{"formula": "Ru", "sg": "P6_3/mmc, No. 194", "case": "atomic I adsorbate on the (0001)-oriented surface, unreconstructed vicinal (01-19) surface, alternating A and B steps, mean terrace width 10.5 Å, one I per 8.1 Å of step, I in an hcp site at the close-packed A step (square microfacet), bound to 2 step-edge and 1 terrace Ru atoms", "xc": "DFT-PBEsol", "remark": "not checked against measurements; on a coarse k-mesh; may be a saddle", "energy above the most favorable binding site at the step [eV]": 0.19}
{"formula": "Cu", "sg": "Fm-3m", "case": "adsorbed atomic B on the (111) surface, unreconstructed, with the B step (close-packed, with a triangular microfacet), on the vicinal (332) surface with terraces 11.7 Å wide, one B per 7.6 Å of step, with B at the step, bonded to 1 Cu of the step's edge, 1 Cu of the terrace and 2 Cu of the step's foot", "xc": "DFT-PBEsol", "remark": "not checked against measurements; on a coarse k-mesh; may be a saddle", "energy above the most favorable binding site at the step [eV]": 0.26}